DFT results

AM05+U predicts that orthorhombic O6 Pb2 Ti1 Zr1 [No. 25] ((010)-plane biaxial strain: +2.4%) has an electron effective mass of 0.33 m_e.
DFT-PBEsol predicts that tetragonal Al1 As3 Ga2 [No. 119] has an electron effective mass of 0.05 m_e.
DFT (LDA) predicts that orthorhombic As2 B3 Ga1 N2 [No. 25] (remark: doubtful: the gap is so narrow that the bands may be inverted) has an electron effective mass of 0.43 m_e.
DFT-PBEsol predicts that Mg4TiN4 [P-43m] has an electron effective mass of 2.60 m_e.
r2SCAN+rVV10 gives orthorhombic Bi1 O6 Pb2 Ta1 [No. 25] an electron effective mass of 0.54 m_e.
rSCAN predicts that InGaN2 [P63mc] (at 8 GPa) has an electron effective mass of 0.12 m_e.
DFT-r2SCAN gives monoclinic S1 Se1 Sr1 [No. 9] (remark: doubtful) an electron effective mass of 0.28 m_e.
DFT-PBE gives 8H-ZnS [P63mc] (+2.4% biaxial strain in the (0001) plane) an electron effective mass of 0.17 m_e. When unstrained ZnS (phase not stated) is measured, the electron mass is 0.28 m_e (300 K).